First-principles data

Within DFT-HSE06, the complex formed by a Mg substitutional on B and a Si substitutional on B in c-boron nitride is found to have a magnetic moment (q = +1) of 1 μB and a magnetic moment (q = 0) of 0 μB.